## WI3(ads) → WI2(ads) + I(ads) on the W(110) surface
rev-vdW-DF2 results
dTS(W-I), breaking bond: 3.67 angstrom
magnitude of the imaginary vibrational wavenumber at the saddle point, slab kept rigid: 37 cm^-1
net charge on the adsorbate at the saddle point (Bader partitioning): -0.87 e
ZPE correction to the forward barrier: 0.00 eV